Simulation summary

Calculations on Mo in place of one Si atom 5.1 Å below the Si-terminated C49-TiSi2(021) surface (axes a < c < b) with rev-vdW-DF2 (remark: the real surface would probably be partly covered by its own adatoms) yield a height of Mo above the clean surface's top atoms of -4.97 Å, a displacement of Mo from the lattice site of 0.13 Å, a distance from Mo to the nearest Si of 2.55 Å, a distance from Mo to the nearest Ti of 2.65 Å, a Bader charge of Mo of -0.08 e and a largest displacement of a host atom of 0.29 Å.

With rev-vdW-DF2, we obtain for Mo in place of one Si atom in the top plane of the Si-terminated hexagonal MoSi2(10-11) surface a height of Mo above the clean surface's top atoms of -0.06 Å, a displacement of Mo from the lattice site of 0.21 Å, a distance from Mo to the nearest Si of 2.46 Å, a distance from Mo to the nearest Mo of 2.48 Å, a Bader charge of Mo of 0.23 e and a largest displacement of a host atom of 0.30 Å.